First-principles data

* InGaZnO4 (amorphous), In atom (bonded to 5 O; 3.76 Å from the defect) at an O vacancy (charge +2; the missing O was bonded to 1 In, 1 Ga and 1 Zn; nearest metals In at 1.7 Å, Zn at 2.1 Å, Zn at 3.0 Å, Ga at 3.1 Å and Ga at 3.4 Å): LAK on r2SCAN geometries (remark: such values missed their lab check, which had only other elements; a learned potential made the glass; includes a lasting rearrangement of the glass) indium-115 quadrupolar coupling C_Q 196 MHz
* indium gallium oxide (amorphous, 1 In per 1 Ga), In atom (bonded to 6 O at 2.17 to 2.30 Å), defect-free, melt-quenched sample 2: r2SCAN with semicore states (remark: such values missed their lab check, which had only other elements; a learned potential made the glass) indium-115 quadrupolar coupling C_Q 215 MHz
* a-In–Ga–Zn–O with cation ratio In:Ga:Zn = 10:1:1, In atom (bonded to 5 O; 3.89 Å from the defect) at an O vacancy (charge +2; the missing O was bonded to 4 In; nearest metals In at 2.2 Å, In at 2.5 Å, In at 2.6 Å, In at 2.6 Å and In at 3.7 Å): HSE06 on r2SCAN geometries (remark: such values missed their lab check, which had only other elements; a learned potential made the glass) indium-115 quadrupolar coupling C_Q -88 MHz
* amorphous In-Ga-Zn oxide (In:Ga:Zn = 5:1:3), In atom (bonded to 6 O at 2.12 to 2.44 Å), defect-free, quenched sample 2: HSE06 on r2SCAN geometries (remark: such values missed their lab check, which had only other elements; a learned potential made the glass) indium-115 quadrupolar coupling C_Q -190 MHz
* amorphous In-Ga-Zn oxide (In:Ga:Zn = 2:2:1), In atom (bonded to 6 O at 2.07 to 2.34 Å), defect-free, quenched sample 1: HSE06 on r2SCAN geometries (remark: such values missed their lab check, which had only other elements; a learned potential made the glass; the sign means little, as η is near 1) indium-115 quadrupolar coupling C_Q -171 MHz
* amorphous In-Zn oxide (In:Zn = 1:1), In atom (bonded to 6 O at 2.11 to 2.30 Å), defect-free, quenched sample 2: r2SCAN with semicore states (remark: such values missed their lab check, which had only other elements; a learned potential made the glass) indium-115 quadrupolar coupling C_Q 183 MHz
* In2O3 (amorphous), In atom (bonded to 6 O at 2.11 to 2.31 Å) (the highest in coupling of 3 such), defect-free, melt-quenched sample 3: LAK on r2SCAN geometries (remark: such values missed their lab check, which had only other elements; a learned potential made the glass) indium-115 quadrupolar coupling C_Q 201 MHz
* a-In–Ga–Zn–O with cation ratio In:Ga:Zn = 4:1:1, In atom (bonded to 6 O at 2.15 to 2.26 Å), defect-free, melt-quenched sample 2: r2SCAN with semicore states (remark: such values missed their lab check, which had only other elements; a learned potential made the glass) indium-115 quadrupolar coupling C_Q 218 MHz
* indium gallium oxide (amorphous, 1 In per 2 Ga), In atom (neighbours O at 2.12, 2.15, 2.19, 2.20 and 2.35 Å; H at 1.97 Å; nearest metal Ga at 3.02 Å; 1.97 Å from the defect) at an O vacancy holding two H (charge 0; as two H on metals; the missing O was bonded to 1 In and 2 Ga; nearest metals Ga at 1.9 Å, In at 2.4 Å, In at 3.1 Å, Ga at 3.3 Å and Ga at 3.4 Å): HSE06 on r2SCAN geometries (remark: such values missed their lab check, which had only other elements; a learned potential made the glass; includes a lasting rearrangement of the glass) indium-115 quadrupolar coupling C_Q -139 MHz, asymmetry parameter of the nuclear quadrupole interaction 0.33
* indium zinc oxide (amorphous, 1 In per 2 Zn), In atom (bonded to 6 O; 3.23 Å from the defect) at interstitial H (charge -1; as H on metal; nearest metals Zn at 1.7 Å, Zn at 1.7 Å, Zn at 1.8 Å, Zn at 2.8 Å and In at 3.2 Å): LAK on r2SCAN geometries (remark: such values missed their lab check, which had only other elements; a learned potential made the glass; it may ionize in a larger cell; usually not the lowest form at this charge) indium-115 quadrupolar coupling C_Q -88 MHz
* amorphous In-Ga-Zn oxide (In:Ga:Zn = 2:1:1), In atom (bonded to 6 O at 2.05 to 2.45 Å), defect-free, quenched sample 6: HSE06 on r2SCAN geometries (remark: such values missed their lab check, which had only other elements; a learned potential made the glass) indium-115 quadrupolar coupling C_Q -268 MHz
* amorphous In-Ga-Zn oxide (In:Ga:Zn = 3:1:2), In atom (neighbours O at 2.06, 2.08, 2.08, 2.19 and 2.52 Å; nearest metal In at 3.01 Å; 2.3 Å from the defect) at an O vacancy (charge +2; the missing O was bonded to 1 In and 3 Zn; nearest metals Zn at 2.2 Å, In at 2.3 Å, Zn at 2.5 Å, Zn at 2.5 Å and Zn at 3.4 Å): DFT-r2SCAN (remark: such values missed their lab check, which had only other elements; a learned potential made the glass) indium-115 quadrupolar coupling C_Q 362 MHz, asymmetry parameter of the nuclear quadrupole interaction 0.70